First-principles data

* one adsorbed Mg atom at an A-type step (square, {100}-like step face) on Mg(0001): RPBE (remark: the same calculation in r2SCAN+rVV10 missed its lab check on metal adatoms) adsorption energy at the step's foot, from the free atom (negative if bound) -1.162 eV